| crystal | space group | measured | theory | remark | result |
|---|---|---|---|---|---|
| tin dioxide (SnO2) | No. 181 | SnO2 (tetragonal, P42/mnm): density 7 g/cm³ | DFT (PBEsol) | - | density 3.707 g/cm³; mean distance to the nearest neighbour 1.929 Å; lattice constant a 5.968 Å; lattice constant c 6.567 Å; mean distance from Sn to its 4 nearest neighbours 1.929 Å |
| CsRbSnBr4Cl2 | No. 119 | - | DFT (PBE) | - | density 3.678 g/cm³; mean distance to the nearest neighbour 2.865 Å; lattice constant a 7.746 Å; lattice constant c 10.95 Å; mean distance from Br to its nearest neighbour 2.645 Å; mean distance from Cl to its nearest neighbour 2.488 Å |
| ZnCd3Te4 | No. 215 | - | DFT (PBEsol) | - | density 5.876 g/cm³; mean distance to the nearest neighbour 2.701 Å; lattice constant a 6.366 Å; mean distance from Zn to its 4 nearest neighbours 2.645 Å; mean distance from Cd to its 4 nearest neighbours 2.796 Å |
| GeC2O6 | No. 21 | - | DFT (PBE) | - | density 3.308 g/cm³; mean distance to the nearest neighbour 1.430 Å; lattice constant a 4.492 Å; lattice constant b 8.312 Å; lattice constant c 5.181 Å; mean distance from C to its 4 nearest neighbours 1.401 Å |
| HfGe2TiO8 | No. 82 | - | DFT (PBEsol) | doubtful | density 7.024 g/cm³; mean distance from Ge to its 4 nearest neighbours 1.783 Å |
| Ge4SnSiN8 | No. 6 | - | DFT (PBEsol) | - | density 5.115 g/cm³; mean distance to the nearest neighbour 1.821 Å; lattice constant a 8.118 Å; lattice constant b 3.109 Å; lattice constant c 8.147 Å; β of the conventional cell 119.9 ° |
| ZrBr3Cl | No. 1 | - | PBE+D3(BJ) | - | density 3.911 g/cm³; mean distance to the nearest neighbour 2.504 Å; lattice constant a 6.454 Å; lattice constant b 6.605 Å; lattice constant c 7.698 Å; mean distance from Cl to its nearest neighbour 2.418 Å |
| YAuH2O4 | No. 6 | - | DFT (PBE) | - | density 6.559 g/cm³; mean distance to the nearest neighbour 1.453 Å; lattice constant a 4.671 Å; lattice constant b 3.677 Å; lattice constant c 5.201 Å; β of the conventional cell 94.26 ° |
| SrCaZr2Nb4O16 | No. 5 | - | DFT (PBE) | - | density 5.258 g/cm³; mean distance to the nearest neighbour 1.954 Å; lattice constant a 7.579 Å; lattice constant b 11.05 Å; lattice constant c 7.075 Å; β of the conventional cell 92.09 ° |
| SiGe2N4 | No. 74 | - | DFT (PBEsol) | - | density 5.809 g/cm³; mean distance to the nearest neighbour 1.895 Å; lattice constant a 5.687 Å; lattice constant b 5.715 Å; lattice constant c 8.070 Å; mean distance from Si to its 4 nearest neighbours 1.904 Å |
| ScInGa2B4N8 | C2 | - | DFT (PBEsol) | - | density 5.374 g/cm³; mean distance to the nearest neighbour 1.703 Å; lattice constant a 6.154 Å; lattice constant b 7.445 Å; lattice constant c 6.131 Å; β of the conventional cell 90.03 ° |
| Mg3ZnO4 | No. 221 | - | DFT (PBEsol) | - | density 4.433 g/cm³; mean distance to the nearest neighbour 2.116 Å; mean distance from Zn to its 6 nearest neighbours 2.116 Å; mean distance from Mg to its 6 nearest neighbours 2.116 Å |
| ScGa2AlO6 | No. 146 | - | DFT (PBEsol) | - | density 5.181 g/cm³; mean distance to the nearest neighbour 1.922 Å; lattice constant a 5.021 Å; lattice constant c 13.54 Å; mean distance from Ga to its 6 nearest neighbours 2.013 Å; mean distance from Sc to its 6 nearest neighbours 2.113 Å |
| SrCa2AsBr3 | No. 123 | - | DFT (r2SCAN) | - | density 3.616 g/cm³; mean distance to the nearest neighbour 3.008 Å; lattice constant a 6.016 Å; lattice constant c 6.121 Å; mean distance from Ca to its 6 nearest neighbours 3.026 Å; mean distance from Sr to its 6 nearest neighbours 3.026 Å |
| Ga2Al3As2SbP2 | No. 8 | - | DFT (PBE) | - | density 3.894 g/cm³; mean distance to the nearest neighbour 2.442 Å; lattice constant a 21.07 Å; lattice constant b 4.060 Å; lattice constant c 5.737 Å; β of the conventional cell 105.7 ° |
| Ba4ScSbTa2O12 | No. 123 | - | DFT (PBEsol) | - | density 7.393 g/cm³; mean distance to the nearest neighbour 2.180 Å; lattice constant a 5.837 Å; lattice constant c 8.371 Å; mean distance from Sc to its 6 nearest neighbours 2.081 Å; mean distance from Sb to its 6 nearest neighbours 2.162 Å |
| spinel CuTiCrS4 | No. 74 | CuTiCrS4 (spinel, Fd-3m): density 3.93 g/cm³ (X-ray density) | DFT (PBEsol) | - | density 4.124 g/cm³; mean distance to the nearest neighbour 2.268 Å; lattice constant a 6.838 Å; lattice constant b 7.041 Å; lattice constant c 9.756 Å; mean distance from Ti to its 6 nearest neighbours 2.413 Å |
| ZrSc3B2C4 | Amm2 | - | DFT (r2SCAN) | - | density 4.124 g/cm³; mean distance to the nearest neighbour 1.784 Å; lattice constant a 4.726 Å; lattice constant b 4.724 Å; lattice constant c 10.67 Å; mean distance from Sc to its 5 nearest neighbours 2.339 Å |
| Ba2YScSe5 | No. 36 | - | DFT (r2SCAN) | - | density 4.989 g/cm³; mean distance to the nearest neighbour 2.834 Å; lattice constant a 4.361 Å; lattice constant b 17.79 Å; lattice constant c 13.79 Å; mean distance from Sc to its 4 nearest neighbours 2.642 Å |
| HfZrSiGeO8 | No. 82 | - | DFT (PBEsol) | - | density 6.870 g/cm³; mean distance to the nearest neighbour 1.788 Å; lattice constant a 4.795 Å; lattice constant c 10.48 Å; mean distance from Ge to its 4 nearest neighbours 1.772 Å; mean distance from Si to its 4 nearest neighbours 1.666 Å |
| MgZnGeSiN4 | No. 1 | - | DFT (r2SCAN) | - | density 4.661 g/cm³; mean distance to the nearest neighbour 1.844 Å; lattice constant a 5.087 Å; lattice constant b 5.363 Å; lattice constant c 6.436 Å; mean distance from Zn to its 4 nearest neighbours 2.055 Å |
| V3BiSb | No. 166 | - | DFT (r2SCAN) | - | density 8.791 g/cm³; mean distance to the nearest neighbour 2.681 Å; lattice constant a 5.615 Å; lattice constant c 20.07 Å; mean distance from Sb to its 6 nearest neighbours 2.770 Å; mean distance from Bi to its 6 nearest neighbours 2.817 Å |
| W3Fe3Ge2 | No. 47 | - | DFT (PBE) | - | density 12.83 g/cm³; mean distance to the nearest neighbour 2.618 Å; lattice constant a 3.339 Å; lattice constant b 4.098 Å; lattice constant c 8.179 Å; mean distance from W to its 12 nearest neighbours 2.732 Å |
| Co3Ir6Ag2Cu | No. 6 | - | DFT (PBEsol) | - | density 16.66 g/cm³; mean distance to the nearest neighbour 2.562 Å; lattice constant a 6.267 Å; lattice constant b 2.696 Å; lattice constant c 9.841 Å; β of the conventional cell 105.3 ° |